Simulation summary

| Formula | Method | Remark | Energy of the quintet relative to the singlet [kJ/mol] |
|---|---|---|---|
| gaseous Cr(CO)4 | ωB97M-V//PBE0-D3(BJ) | - | 30.6 |
| gaseous [Mo(OMe)4]2 | ωB97M(2)//PBE0-D3(BJ) | a ground state's spin is unsure | 4.9 |